* intermetallic Pd$_2$Ni(100) surface (I4/mmm), slab thickness = 4.1 Å: hybrid DFT (HSE06) magnetic moment 0.60 Bohr magnetons per atom
* CrPd3Au (C2/c): MS1 (remark: not the ground state) magnetic moment 0.71 Bohr magnetons per atom
* intermetallic WFePt$_2$(100) surface (I4/mmm), slab thickness = 7.5 Å: DFT (r2SCAN) magnetic moment 0.62 Bohr magnetons per atom
* intermetallic CoNi$_3$Cu$_2$(11$\bar{2}$0) surface (P3m1), slab thickness = 6.2 Å: HISS magnetic moment 0.80 Bohr magnetons per atom
* intermetallic TiPd$_2$Sn, thin film exposing the (100) face, approximately 8 Å in thickness, {110}-oriented in the parent tetragonal frame, nickel in place of the outermost palladium: DFT-PBEsol magnetic moment 0.21 Bohr magnetons per atom
* iron molybdenum boride FeMo$_3$B$_4$ (Pm): BEEF-vdW magnetic moment 0.23 Bohr magnetons per atom
* intermetallic CoPtCu$_2$(100) surface (I$\bar{4}$m2), slab thickness = 7.4 Å: DFT (LDA) magnetic moment 0.53 Bohr magnetons per atom
* thulium chromium oxide TmCrO$_4$ (I4$_1$/amd): hybrid DFT (HSE06) (remark: doubtful: the run may have ended in a false, metastable or unconverged electronic or spin state) magnetic moment 0.17 Bohr magnetons per atom